{"compound": "Pd2SrGe2", "space_group": "I4/mmm", "system": "under 8 GPa", "method": "PBEsol", "density of states within about 0.2 eV of the Fermi energy [states/eV per atom]": 0.571}
{"compound": "GeSi2N4", "space_group": "Cc", "system": "+1% biaxial strain in the (001) plane", "method": "PBEsol+D3(BJ)", "remark": "doubtful", "hole conductivity effective mass (directional harmonic mean) [m0]": 1.270}